Crystal	Symmetry	Theory	Result
K2Mg2Si2O7	P-31m	derived from AMSET without the carriers' screening of phonons (r2SCAN's bands fitted to HSE06's, with spin-orbit coupling), and from the phonons' Boltzmann equation (r2SCAN)	ZT_max (n-type, T = 600 K, κ_ph scaled from 300 K) 0.0242
lithium scandium silicide LiScSi2	Cmcm	DFT-r2SCAN	volume 17.5 Å³ per atom